First-principles data

When N on C's site with added H near the interface of SiO2 on the polar faces of 4H-SiC (3.9 Å into the 4H-SiC from interface 1, the Si face, (0001), of 4H-SiC against SiO2) is calculated with HSE06 (remark: one site in one model; shallow levels aren't counted; the passivant doesn't stay bonded at the defect; its depth differs with its charge), the favored charge state with the Fermi energy at the 4H-SiC VBM is 2 e and the stable charge state at the CBM of 4H-SiC is 0.00 e.
We ran TASK on V_C near the interface of Al2O3 on the 4H polytype of SiC, (0001) face (Si-coordinated site (CN = 4) in 4H-SiC, d = 4.0 Å from interface 1, (0001) Si face in contact with Al2O3) (remark: one site in one model; shallow levels aren't counted) and found that its favored charge state with the Fermi energy at the 4H-SiC VBM is 2 e and its stable charge state at the CBM of 4H-SiC is -2 e.